Computed values

Task: estimate the PBE result for NaLiSb2Se4 in Pmm2 (+2% strain applied along the [001] axis).
Answer: CBM effective mass 0.06 m₀

Q: What does AM05 give for KAuS in Cmcm (-0.8% strain applied along the [001] axis)?
A: The CBM effective mass is 0.50 m₀.